1. Ta3Mo5 (space group Imm2): PET-OMat-S (machine-learned potential) lowest zone-center optical phonon frequency (negative if imaginary) 87.40 1/cm
2. Hf1 O6 Sr1 Te1 (space group #149): PBEsol lowest zone-center optical phonon frequency (negative if imaginary) 89.96 1/cm
3. Sc4PtZnAlGa (space group R3m): PET-OMat-S (machine-learned potential) lowest zone-center optical phonon frequency (negative if imaginary) 30.05 1/cm
4. Ga2 La1 (space group #191), -1% uniaxial strain along [1-100]: HSE06 lowest zone-center optical phonon frequency (negative if imaginary) 63.33 1/cm
5. Ta3Nb2C5 (space group Immm): PBEsol lowest zone-center optical phonon frequency (negative if imaginary) 110.4 1/cm
6. Ni1 Si4 Ti1 W2 (space group #6): PET-OMat-S (machine-learned potential) (remark: doubtful: it relaxed to a cell whose proportions differ from the given one's by over 8%) lowest zone-center optical phonon frequency (negative if imaginary) 85.22 1/cm
7. Hf2 N4 Zr3 (space group #164): SevenNet-l3i5 (machine-learned potential) lowest zone-center optical phonon frequency (negative if imaginary) 59.86 1/cm
8. Si1 Sn1 (space group #216), +0.75% biaxial strain in the (111) plane: r2SCAN lowest zone-center optical phonon frequency (negative if imaginary) 343.7 1/cm
9. Ba2Mo2CO5 (space group P4/mmm): HSE06 lowest zone-center optical phonon frequency (negative if imaginary) -135.4 1/cm
10. Mo5 Ti3 (space group #44): PBEsol lowest zone-center optical phonon frequency (negative if imaginary) 103.3 1/cm
11. LaNiRuGe2 (space group I-4m2): r2SCAN lowest zone-center optical phonon frequency (negative if imaginary) 119.7 1/cm
12. Hg2 Se1 Te5 Zn4 (space group #156): PBEsol lowest zone-center optical phonon frequency (negative if imaginary) 17.88 1/cm